HSE06 predicts that AgIr5 (space group P4/mmm, #123) (using the Ir5Cu cell parameters) has an average DOS within approximately ±0.2 eV of the Fermi level of 0.642 states/eV per atom.

r²SCAN gives Lu2NbO7Ti (space group Cm, #8) a mean distance between the titanium site and the 4 closest atoms of 1.897 angstrom.

PET-OMat-S (machine-learned potential) gives CoCrGe (space group P63/mmc, #194) a formation energy per atom of -0.10 eV/atom.

PET-OMat-S (machine-learned potential) predicts that Co5Fe7NiPd (space group P4mm, #99) has a volume of 11.8 Å³/atom.

LDA predicts that VRuCoGa (space group F-43m) has an average DOS within approximately ±0.2 eV of the Fermi level of 1.188 states/eV per atom, a mean Fermi velocity ⟨vF⟩ of 1.656 10⁵ m/s, a near-EF spin polarization of 44.81 % and a maximum atom-resolved spin moment of 0.414 μ_B.

LDA (VWN) predicts that IrNiSnZr (space group R3m, #160) (-1.2% [11-20] uniaxial strain) has an average DOS within approximately ±0.2 eV of the Fermi level of 0.681 states/eV per atom and a mean Fermi velocity ⟨vF⟩ of 3.494 10⁵ m/s.

r²SCAN predicts that K2O6TaZr (space group Fm-3m, #225) (under biaxial strain of +1.5% in the (001) plane) has a calculated density of 5.299 g/cc, a mean distance to the closest neighbouring atom of 2.188 angstrom, a min. O–1NN distance of 1.980 angstrom, a first-shell O bond distance (max.) of 2.137 angstrom and an out-of-plane strain normal to (001) of -0.549 %.

rev-vdW-DF2 gives Al2S11Si4 (space group P-1, #2) a harmonic mean of the directional hole effective masses of 1.784 m_0.